{"compound": "initially clean asymmetric-dimer Ge(100)-p(2×2) with Cl added to a coverage of 1.6 × 10¹⁴ atoms/cm²", "system": "recoil ejection of Cl from the surface, topmost Cl, bonded to 1 surface Ge atom, initial velocity along the outward normal, 1.28 nm² supercell, T = 0 K", "method": "r²SCAN", "bond length d_Cl–Ge to the substrate before the impulse [Å]": 2.19, "Bader effective charge of the struck chlorine atom before momentum transfer [e]": -0.54}